Computed values

At the r2SCAN meta-GGA level, GeHfPd [P4/nmm] shows a volume of 18.1 A^3/atom.